DFT results

We ran r²SCAN on V on Si's site near the interface of nitrided SiO2 on the polar faces of 4H-SiC (d = 3.1 Å into 4H-SiC, interface 1, 4H-SiC (0001) (Si face)/nitrided SiO2) (remark: one site in one model; shallow levels aren't counted) and found that its stable charge state q at E_F = E_V (4H-SiC) is 1 e and its q at E_F = E_CBM (4H-SiC) is -1 e.